Simulation summary

DFT-HSE06 predicts that neutral interstitial H (H_i) in InGa2Al5N8 (C222) (32-atom cell, from the pure elements) (remark: doubtful: it includes the strain energy of another functional's geometry) has a ΔEf of 3.0 eV.

DFT (LDA) predicts that the neutral O self-interstitial (O_i) in SrPbTeO6 (P312) (27-atom cell, from the pure elements) (remark: doubtful: it includes the strain energy of another functional's geometry) has a ΔEf of 0.8 eV.

DFT-r2SCAN predicts that neutral interstitial F (F_i) in LaNiO6At (P312) (27-atom cell, from the pure elements) has a ΔEf of -1.8 eV.

MACE-MPA-0 (machine-learned potential) gives a neutral N-site vacancy (V_N) (next to 6 Zr) in YZr3N4 (Pm-3m) (32-atom cell, from the pure elements) a ΔEf of 3.4 eV.

vdW-DF2 gives neutral Nb on the Br site (Nb_Br) (site 1 of 3) in Cs5Nb2S4Br9 (Immm) (40-atom cell, from the pure elements) (remark: doubtful: it includes the strain energy of another functional's geometry) a ΔEf of 9.0 eV.

SevenNet-l3i5 (machine-learned potential) gives neutral Al on the As site (Al_As) (site 1 of 3) in In6AlP4As3 (Cm) (42-atom cell, from the pure elements) a ΔEf of 1.7 eV.

mBEEF predicts that neutral Ni on the Ge site (Ni_Ge) (9-fold site) in Sc3Ni4Ge4 (Immm) (33-atom cell, from the pure elements) (remark: doubtful: it includes the strain energy of another functional's geometry) has a ΔEf of 1.5 eV.

PET-OMAD-S (machine-learned potential) predicts that a neutral Zr interstitial in ZrWO4 (I41/amd) (24-atom cell, from the pure elements) (remark: doubtful: a label or description may not fit the structure that was computed) has a ΔEf of 0.3 eV.

optB88-vdW predicts that a neutral Hf-site vacancy (V_Hf) (site 1 of 4) in Hf3CN2 (P-1) (24-atom cell, from the pure elements) (remark: doubtful: it includes the strain energy of another functional's geometry) has a ΔEf of 4.0 eV.

MACE-MPA-0 (machine-learned potential) predicts that neutral Au on the Al site (Au_Al) in Hf3Au2CuAl3 (P31m) (27-atom cell, from the pure elements) has a ΔEf of 0.2 eV.

SCAN+rVV10 predicts that neutral Hg on the Pb site (Hg_Pb) (site 2 of 2) in Pb2Sn3HgS6 (P1) (36-atom cell, from the pure elements) (remark: doubtful: it includes the strain energy of another functional's geometry) has a ΔEf of 0.8 eV.

DFT-HSE06 gives a neutral Ag vacancy in NbAu4Ag (P4/mmm) (24-atom cell, from the pure elements) (remark: doubtful: it includes the strain energy of another functional's geometry) a ΔEf of 0.8 eV.

DFT-r2SCAN predicts that a neutral Li-site vacancy (V_Li) in Rb2LiLuCl6 (Fm-3m) (40-atom cell, from the pure elements) (remark: doubtful: it includes the strain energy of another functional's geometry) has a ΔEf of 5.2 eV.

DFT-HSE06 gives a neutral C-site vacancy (V_C) (next to 1 Cr, 1 Ta and 4 Zr) in CrZr2TaC4 (Cmmm) (32-atom cell, from the pure elements) (remark: doubtful: it includes the strain energy of another functional's geometry) a ΔEf of 0.6 eV.

r2SCAN+rVV10 gives a neutral Al-on-Co antisite in CoNiCu3Al5 (P4mm) (40-atom cell, from the pure elements) a ΔEf of 2.3 eV.

r2SCAN+rVV10 gives a neutral Rh-on-Ni antisite in HfIrRhNi (Pmmm) (32-atom cell, from the pure elements) a ΔEf of -0.4 eV.